{"formula": "CaO6PbSn2", "sg": "Amm2, no. 38", "case": "neutral O monovacancy (site 2 of 4), 30-atom cell, μi = μi(pure element)", "xc": "DFT (LDA)", "remark": "doubtful: it includes the strain energy of another functional's geometry", "defect formation enthalpy ΔHf [eV]": 3.61}
{"formula": "W3MoO8", "sg": "Cm", "case": "neutral W vacancy (site 1 of 3), 36-atom cell, from the pure elements", "xc": "DFT-r2SCAN", "defect formation enthalpy ΔHf [eV]": 0.40}
{"formula": "CoSbSc4", "sg": "C2/c, no. 15", "case": "neutral antisite Sb on the Sc sublattice (13-fold site), 24-atom cell, μi = μi(pure element)", "xc": "DFT-HSE06", "remark": "doubtful: it includes the strain energy of another functional's geometry", "defect formation enthalpy ΔHf [eV]": -2.07}
{"formula": "MgPt3", "sg": "I4/mmm, no. 139", "case": "neutral Mg monovacancy, 32-site supercell, μ_Mg at the Mg-rich limit", "xc": "DFT-HSE06", "remark": "doubtful: it includes the strain energy of another functional's geometry", "defect formation enthalpy ΔHf [eV]": 3.59}
{"formula": "BaIrO6Rh", "sg": "P312, no. 149", "case": "neutral Li at an interstitial site, 27-atom cell, μi = μi(pure element)", "xc": "PET-MAD-S 1.6 (machine-learned potential)", "defect formation enthalpy ΔHf [eV]": -2.86}
{"formula": "AlF6Fe", "sg": "P-31c, no. 163", "case": "neutral antisite Fe on the Al sublattice, 48-atom cell, μi = μi(pure element)", "xc": "DFT-HSE06", "remark": "doubtful: two programs disagree under PBEsol", "defect formation enthalpy ΔHf [eV]": 4.33}
{"formula": "ordered NbAs0.375P0.625", "sg": "Cmm2, no. 35", "case": "neutral Nb monovacancy (site 3 of 5), 32-atom cell, μi = μi(pure element)", "xc": "rev-vdW-DF2", "remark": "doubtful: it includes the strain energy of another functional's geometry", "defect formation enthalpy ΔHf [eV]": 4.54}
{"formula": "Hg3ZnSe2Te2", "sg": "R3m", "case": "neutral Zn vacancy, 32-atom cell, from the pure elements", "xc": "DFT (LDA)", "remark": "doubtful: it includes the strain energy of another functional's geometry", "defect formation enthalpy ΔHf [eV]": 1.72}
{"formula": "Pb3SnSe3Te", "sg": "Amm2", "case": "neutral Te vacancy, 32-atom cell, from the pure elements", "xc": "PET-OMat-S (machine-learned potential)", "defect formation enthalpy ΔHf [eV]": 1.96}
{"formula": "CrV4", "sg": "R-3m, no. 166", "case": "neutral vanadium monovacancy (14-fold site), 35-site supercell, μ_V at the V-rich limit", "xc": "vdW-DF2", "remark": "doubtful: it includes the strain energy of another functional's geometry", "defect formation enthalpy ΔHf [eV]": 2.38}
{"formula": "S5TeTi3", "sg": "P3m1, no. 156", "case": "neutral Ti monovacancy (site 3 of 3), 36-atom cell, μi = μi(pure element)", "xc": "DFT-r2SCAN", "remark": "doubtful: it includes the strain energy of another functional's geometry", "defect formation enthalpy ΔHf [eV]": 4.30}
{"formula": "CPd2V2", "sg": "R-3m, no. 166", "case": "neutral Pd monovacancy, 35-atom cell, μi = μi(pure element)", "xc": "r²SCAN+SOC", "remark": "doubtful: it includes the strain energy of another functional's geometry", "defect formation enthalpy ΔHf [eV]": 2.11}